Computed values

## Al substituting for Ti at the coincidence interface of C54 TiSi2(001) with two sheets of graphene, one solute atom per 0.59 nm², matched at 1:4 surface cells, rotated by 0.1°, graphene strained by -2.8% and -3.4%, with a the shortest axis and c the longest
RPBE+D4 results
remark: not checked against measurements; an idealized interface, with no sites tried inside the graphene; the solute relaxes over 1 Å off that site
segregation energy at the most stable site, relative to a substitutional site in bulk TiSi2 (negative = favorable segregation): -2.00 eV

## Si replacing Ti at the (011) twin boundary in C54-phase TiSi2, substituting on the most compressed Ti site, one antisite atom per 1.13 nm², with a the shortest axis and c the longest
DFT-r2SCAN results
remark: not checked against measurements
segregation energy relative to a substitutional site in bulk TiSi2 (negative = favorable segregation): -0.11 eV

## Al substituting for Si at the coincidence interface of C54 TiSi2(001) with Ru(0001), interfacial solute concentration 1 atom per 0.79 nm², surface meshes matched 1:3, azimuthal rotation 29.9°, epitaxial strains in Ru of 2% and 1.4%, Miller indices for a < b < c
RPBE results
remark: not checked against measurements; an idealized interface, with no sites tried inside the Ru
segregation energy at the most stable site, relative to a substitutional site in bulk TiSi2 (negative = favorable segregation): -0.25 eV

## Ti substituting for Si at the coincidence interface of C54 TiSi2(001) with Ta-terminated WC-type TaN(0001), substituting for Si 1.0 Å from the interface plane, one antisite atom per 1.38 nm², matched at 7:19 surface cells, rotated by 4.2°, TaN strained by -1.2% and -1.8%, with a the shortest axis and c the longest
DFT-r2SCAN results
remark: not checked against measurements; an idealized interface, with no sites tried inside the TaN; the host has moments that may be an artifact
segregation energy relative to a substitutional site in bulk TiSi2 (negative = favorable segregation): -0.83 eV

## Cl substituting for Si at the metastable form of the coincidence interface of C54 TiSi2(001) with N-terminated wurtzite AlN(000-1), substituting for Si 1.2 Å from the interface plane, one solute atom per 0.79 nm², matched at 4:9 surface cells, rotated by 0.1°, AlN strained by 2.5% and 1.9%, with a the shortest axis and c the longest
DFT-r2SCAN results
remark: not checked against measurements; an idealized interface, with no sites tried inside the AlN; the clean interface may be only metastable; the solute relaxes over 1 Å off that site
segregation energy relative to a substitutional site in bulk TiSi2 (negative = favorable segregation): -1.52 eV

## Si substituting for Ti at the metastable form of the coincidence interface of C54 TiSi2(001) with N-terminated TiN(111), substituting on the most compressed Ti site, one antisite atom per 1.38 nm², matched at 7:19 surface cells, rotated by 4.2°, TiN strained by -3.1% and -3.6%, with a the shortest axis and c the longest
DFT-r2SCAN results
remark: not checked against measurements; an idealized interface, with no sites tried inside the TiN; the clean interface may be only metastable
segregation energy relative to a substitutional site in bulk TiSi2 (negative = favorable segregation): -1.62 eV

## Al substituting for Si at the coincidence interface of C54 TiSi2(001) with Si-terminated 3C-SiC(111), substituting on the most compressed Si site, one solute atom per 0.59 nm², matched at 3:7 surface cells, rotated by 10.7°, SiC strained by 1.6% and 1%, with a the shortest axis and c the longest
DFT-r2SCAN results
remark: not checked against measurements; an idealized interface, with no sites tried inside the SiC
segregation energy relative to a substitutional site in bulk TiSi2 (negative = favorable segregation): -0.33 eV